the reaction CH3C* → CH2C* + H* on Si-terminated tetragonal MoSi2(112) by harmonic transition-state theory on r²SCAN+rVV10//rev-vdW-DF2 (remark: the same calculation in rev-vdW-DF2 missed its lab check on barriers) → log10(k_f/s⁻¹) at 200 °C -0.2, log10(k_f/s⁻¹) at 300 °C 2.1, log10(k_f/s⁻¹) at 400 °C 3.7
the reaction CCHCO* → CHC* + CO* on Ir(111) precovered with 4.8 CH3C per nm², 1.03 nm² cell by harmonic transition-state theory on r²SCAN+rVV10//rev-vdW-DF2 (remark: the same calculation in rev-vdW-DF2 missed its lab check on clean surfaces' barriers) → log10(k_f/s⁻¹) at 200 °C 4.6, log10(k_f/s⁻¹) at 300 °C 6.2, log10(k_f/s⁻¹) at 400 °C 7.4, log10 of the reverse rate coefficient in s⁻¹ per surface site at 300 °C, for unit coverages of the reacting species 3.0
formation of 2 CH3* from C2H6* on the Si termination of TiSi(210) (cell axes ordered b < c < a) by harmonic transition-state theory on r²SCAN+rVV10//rev-vdW-DF2 (remark: the same calculation in rev-vdW-DF2 missed its lab check on barriers) → log10(k_f/s⁻¹) at 200 °C -14.6, log10(k_f/s⁻¹) at 300 °C -10.0, log10(k_f/s⁻¹) at 400 °C -6.7, log10 of the reverse rate coefficient in s⁻¹ per surface site at 300 °C, for unit coverages of the reacting species -5.3, log10 of the fraction of gas-phase collisions with the surface that lead to reaction at 300 °C -21.6
H2O(a) + Cl(a) → HCl(a) + OH(a) on CoSi2(111) (Si-terminated) by harmonic transition-state theory on RPBE//rev-vdW-DF2 (remark: a lower minimum lies just before the saddle; no saddle was found on the path) → log10 k_fwd (s⁻¹ per site, unit coverages) at 200 °C 12.8, log10 k_fwd (s⁻¹ per site, unit coverages) at 300 °C 12.9, log10 k_fwd (s⁻¹ per site, unit coverages) at 400 °C 13.1
Cl loss from SiClN(C(CH3)(NCH3))(CH3)* to give SiN(C(CH3)(NCH3))(CH3)* + Cl* on the Co/Si-terminated (100) facet of CoSi by harmonic transition-state theory on rev-vdW-DF2 (remark: this method missed its lab check on barriers) → log10(k_f/s⁻¹) at 200 °C 10.5, log10(k_f/s⁻¹) at 300 °C 11.0, log10(k_f/s⁻¹) at 400 °C 11.3, log10 of the reverse rate coefficient in s⁻¹ per surface site at 300 °C, for unit coverages of the reacting species 12.7
reaction Ru(chd)(CO)3* → Ru(CO)3* + chd* on Ru(0001) precovered with 7.5 H per nm², 1.59 nm² cell, chd: 1,3-cyclohexadiene by harmonic transition-state theory on optB88-vdW//rev-vdW-DF2 (remark: the same calculation in rev-vdW-DF2 missed its lab check on clean surfaces' barriers; DFT didn't follow the whole path; may be too fast, as any rise to the separated fragments isn't counted) → log10(k_f/s⁻¹) at 200 °C -0.6, log10(k_f/s⁻¹) at 300 °C 2.2, log10(k_f/s⁻¹) at 400 °C 4.1, log10 γ (reaction probability per gas-phase collision with the surface, no blocking by the layer, 300 °C) 0.0
step HCOOH* + Cl* → HCOO* + HCl* on Mo(110) with a preadsorbed Cl coverage of 8.0 nm⁻², simulation cell of 1.12 nm² in the surface plane by harmonic transition-state theory on RPBE//rev-vdW-DF2 (remark: the layer rearranges into a higher form than its reference, and a lower one may exist; the barrier may be far too high, as the path may not begin at the reactant's lowest pose; may be too fast, as any rise to the separated fragments isn't counted) → log10 k_fwd (s⁻¹ per site, unit coverages) at 200 °C 8.5, log10 k_fwd (s⁻¹ per site, unit coverages) at 300 °C 9.6, log10 k_fwd (s⁻¹ per site, unit coverages) at 400 °C 10.3
surface reaction AlH2(N(CH3)3)(ads) → AlH2(ads) + N(CH3)3(ads) on RuAl(100) with Al termination by harmonic transition-state theory on optB88-vdW//rev-vdW-DF2 (remark: the same calculation in rev-vdW-DF2 missed its lab check on barriers; the barrier may be too low, as DFT didn't follow the whole path) → log10(k_f/s⁻¹) at 200 °C 6.4, log10(k_f/s⁻¹) at 300 °C 7.6, log10(k_f/s⁻¹) at 400 °C 8.4, log10 of the reverse rate coefficient in s⁻¹ per surface site at 300 °C, for unit coverages of the reacting species 5.5
reaction Ti(C6H6)2* → Ti(cyclo[CCHCHCHCHCH])(C6H6)* + H* on Al-terminated γ-TiAl(110) by harmonic transition-state theory on rev-vdW-DF2 (remark: this method missed its lab check on barriers; the barrier may be too low, as DFT didn't follow the whole path) → log10(k_f/s⁻¹) at 200 °C 5.7, log10(k_f/s⁻¹) at 300 °C 6.8, log10(k_f/s⁻¹) at 400 °C 7.6, log10 of the reverse rate coefficient in s⁻¹ per surface site at 300 °C, for unit coverages of the reacting species -3.0, log10 of the fraction of gas-phase collisions with the surface that lead to reaction at 300 °C -3.9
splitting of chemisorbed SiClCH3 into adsorbed SiCH3 and a chlorine adatom on Si-terminated WSi2(112) with the tetragonal structure by harmonic transition-state theory on RPBE//rev-vdW-DF2 → log10(k_f/s⁻¹) at 200 °C 9.1, log10(k_f/s⁻¹) at 300 °C 9.7, log10(k_f/s⁻¹) at 400 °C 10.1, log10 of the reverse rate coefficient in s⁻¹ per surface site at 300 °C, for unit coverages of the reacting species 6.0
elementary step Al(C2H5)2Cl* → Al(C2H5)2* + Cl* at the Al/Ni-terminated (110) surface of NiAl by harmonic transition-state theory on RPBE//rev-vdW-DF2 (remark: no saddle was found on the path) → log10(k_f/s⁻¹) at 200 °C 10.0, log10(k_f/s⁻¹) at 300 °C 10.7, log10(k_f/s⁻¹) at 400 °C 11.2, log10 of the reverse rate coefficient in s⁻¹ per surface site at 300 °C, for unit coverages of the reacting species 12.2, log10 of the fraction of gas-phase collisions with the surface that lead to reaction at 300 °C -5.3
the reaction acac* → CH3C(O)CHC(CH2)O* + H* on Ni/Si-terminated NiSi(111), acac: acetylacetonate by harmonic transition-state theory on RPBE//rev-vdW-DF2 → log10(k_f/s⁻¹) at 200 °C 5.0, log10(k_f/s⁻¹) at 300 °C 6.3, log10(k_f/s⁻¹) at 400 °C 7.2, log10 of the reverse rate coefficient in s⁻¹ per surface site at 300 °C, for unit coverages of the reacting species 4.9
the reaction Al(CH3CH(CH2)CH3)* → Al* + CH3CH(CH2)CH3* on Al/Sc-terminated Al3Sc(111) precovered with 13.8 Al per nm², 1.16 nm² cell by harmonic transition-state theory on r²SCAN+rVV10//rev-vdW-DF2 (remark: the same calculation in rev-vdW-DF2 missed its lab check on clean surfaces' barriers) → log10(k_f/s⁻¹) at 200 °C 1.9, log10(k_f/s⁻¹) at 300 °C 3.7, log10(k_f/s⁻¹) at 400 °C 5.0, log10 of the reverse rate coefficient in s⁻¹ per surface site at 300 °C, for unit coverages of the reacting species 7.8
the reaction CH3CH2OH* + O* → CH3CH2O* + OH* on W(110) by harmonic transition-state theory on rev-vdW-DF2 (remark: this method missed its lab check on barriers; a lower minimum lies just before the saddle) → log10 k_fwd (s⁻¹ per site, unit coverages) at 200 °C 10.5, log10 k_fwd (s⁻¹ per site, unit coverages) at 300 °C 10.8, log10 k_fwd (s⁻¹ per site, unit coverages) at 400 °C 11.0
HCOO(a) → CO2(a) + H(a) on the Rh(111) surface with a preadsorbed fluorine density of 11.9 atoms/nm², simulation cell of 1.01 nm² in the surface plane by harmonic transition-state theory on optB88-vdW//rev-vdW-DF2 (remark: the same calculation in rev-vdW-DF2 missed its lab check on clean surfaces' barriers; the barrier may be too high, as the path starts above the reactants' lowest state; the saddle is mainly another motion than the bond's breaking) → log10(k_f/s⁻¹) at 200 °C 2.7, log10(k_f/s⁻¹) at 300 °C 4.5, log10(k_f/s⁻¹) at 400 °C 5.9, log10 of the reverse rate coefficient in s⁻¹ per surface site at 300 °C, for unit coverages of the reacting species -1.7
the reaction SiF2N(CH3)2* → SiFN(CH3)2* + F* on Si-terminated IrSi(011) (axes b < a < c) by harmonic transition-state theory on rev-vdW-DF2 (remark: this method missed its lab check on barriers) → log10(k_f/s⁻¹) at 200 °C 6.1, log10(k_f/s⁻¹) at 300 °C 7.3, log10(k_f/s⁻¹) at 400 °C 8.1, log10 of the reverse rate coefficient in s⁻¹ per surface site at 300 °C, for unit coverages of the reacting species 5.2
H2O2(ads) → OOH(ads) + H(ads) on the Cu(111) surface by harmonic transition-state theory on r²SCAN+rVV10//rev-vdW-DF2 (remark: the same calculation in rev-vdW-DF2 missed its lab check on barriers; a lower path, on which other bonds change too, may exist) → log10(k_f/s⁻¹) at 200 °C 5.1, log10(k_f/s⁻¹) at 300 °C 6.3, log10(k_f/s⁻¹) at 400 °C 7.1, log10 of the reverse rate coefficient in s⁻¹ per surface site at 300 °C, for unit coverages of the reacting species 3.6, log10 of the fraction of gas-phase collisions with the surface that lead to reaction at 300 °C -4.3
the reaction SiI3N(C(CH3)(NCH3))(CH3)* → SiI2N(C(CH3)(NCH3))(CH3)* + I* on Si-terminated MnP-type RhSi(011) (axes b < a < c) by harmonic transition-state theory on rev-vdW-DF2 (remark: this method missed its lab check on barriers; a lower, chelated state may have been missed) → log10(k_f/s⁻¹) at 200 °C 12.3, log10(k_f/s⁻¹) at 300 °C 12.3, log10(k_f/s⁻¹) at 400 °C 12.3
CNH2* → NH2* + C* on Al/Rh-terminated RhAl(110) by harmonic transition-state theory on r²SCAN+rVV10//rev-vdW-DF2 (remark: the same calculation in rev-vdW-DF2 missed its lab check on barriers) → log10(k_f/s⁻¹) at 200 °C -4.6, log10(k_f/s⁻¹) at 300 °C -1.5, log10(k_f/s⁻¹) at 400 °C 0.7, log10 of the reverse rate coefficient in s⁻¹ per surface site at 300 °C, for unit coverages of the reacting species 6.1
elementary step Hf(NH2)Cl4* → Hf(NH)Cl4* + H* at the Hf/N-terminated (100) surface of HfN by harmonic transition-state theory on RPBE//rev-vdW-DF2 (remark: the program warned about an electronic state) → log10(k_f/s⁻¹) at 200 °C -1.1, log10(k_f/s⁻¹) at 300 °C 1.3, log10(k_f/s⁻¹) at 400 °C 3.0, log10 of the reverse rate coefficient in s⁻¹ per surface site at 300 °C, for unit coverages of the reacting species -3.4
dissociation of adsorbed NH3 into NH2* and H* on Al-terminated Al3Ta(110) by harmonic transition-state theory on RPBE//rev-vdW-DF2 → log10(k_f/s⁻¹) at 200 °C 0.6, log10(k_f/s⁻¹) at 300 °C 2.6, log10(k_f/s⁻¹) at 400 °C 4.0, log10 of the fraction of gas-phase collisions with the surface that lead to reaction at 300 °C -8.2
dissociation of cyclo[CH(SiCl)CHCHCHCH]* into cyclo[CH(Si)CHCHCHCH]* and Cl* on the Ru/Si-terminated (110) slab of CsCl-type RuSi by harmonic transition-state theory on rev-vdW-DF2 (remark: this method missed its lab check on barriers) → log10(k_f/s⁻¹) at 200 °C 1.4, log10(k_f/s⁻¹) at 300 °C 3.3, log10(k_f/s⁻¹) at 400 °C 4.7, log10 of the reverse rate coefficient in s⁻¹ per surface site at 300 °C, for unit coverages of the reacting species 10.3
the reaction CH3N(CH)CH2* → CH3N(C)CH2* + H* on Ni-terminated δ-Ni2Si(100) (axes b < a < c) by harmonic transition-state theory on rev-vdW-DF2 (remark: this method missed its lab check on barriers) → log10(k_f/s⁻¹) at 200 °C 4.7, log10(k_f/s⁻¹) at 300 °C 6.1, log10(k_f/s⁻¹) at 400 °C 7.1, log10 of the reverse rate coefficient in s⁻¹ per surface site at 300 °C, for unit coverages of the reacting species 10.1
the reaction cyclo[C(CH3)(SiH2)CHCHCHCH]* → cyclo[C(CH3)(SiH)CHCHCHCH]* + H* on Si-terminated PtSi(011) (axes b < a < c) by harmonic transition-state theory on rev-vdW-DF2 (remark: this method missed its lab check on barriers; the saddle has no imaginary mode on a rigid slab) → log10(k_f/s⁻¹) at 200 °C 5.4, log10(k_f/s⁻¹) at 300 °C 6.7, log10(k_f/s⁻¹) at 400 °C 7.6, log10 of the reverse rate coefficient in s⁻¹ per surface site at 300 °C, for unit coverages of the reacting species 5.1